First-principles data

* Cs2AgAuTiS4 [C222]: DFT-PBEsol mean electronic relative permittivity 5.689, long-wavelength refractive index (mean over directions) 2.385
* BaSr [Pm-3m]: SCAN volume 59.9 Å³ per atom
* K6S2Se [I4/mmm]: LDA (VWN) (remark: doubtful) hole mass (harmonic mean over directions) 2.994 m_e
* Zn2AlBiO6 [R3]: DFT (r2SCAN) mean electron effective mass 0.25 electron masses
* Ga4B2As3Sb3 [P3m1]: LDA (VWN) calculated band gap 0.00 eV
* Ag8Ge [I4/mmm]: hybrid DFT (HSE06) calculated band gap 0.00 eV
* Sr4P2HBr [R-3m]: DFT-PBEsol (remark: without LO-TO splitting) highest zone-center phonon frequency 629 cm⁻¹
* YRhC2 [Amm2]: DFT (r2SCAN) density of states within about 0.2 eV of the Fermi level 0.183 states/eV per atom, Drude plasma energy (mean over directions) 2.477 eV, resistivity times mean free path, ρλ (mean over directions) 34.08 10⁻¹⁶ Ω m²